Simulation summary

Q: What does GGA-PBEsol give for Pt2SiO4 in Fd-3m?
A: The density of states within about 0.4 eV of the Fermi energy is 0.984 states/eV per atom.

Q: What does SCAN give for trigonal Ga3B3N5P in P3m1, no. 156?
A: The density of states within about 0.4 eV of the Fermi energy is 0.117 states/eV per atom.